Calculations on the band of the O-H stretch of OH bonded to Hf and Si (one mode per cell) at the reacting site before the step Hf-O-H* + SiMe3(NMe2) → Hf-O-SiMe3* + HNMe2 (earlier: HfCl4 binds at O-H and loses Cl as HCl, then H2O replaces the grafted group's Cl with OH, releasing HCl (three times)) on α-cristobalite SiO2(101) with 4.9 single silanols per nm² (1.6 nm² cell) with DFT-PBEsol (remark: not checked against measurements) yield an infrared intensity (per cell, field normal to the surface) of 20 km/mol.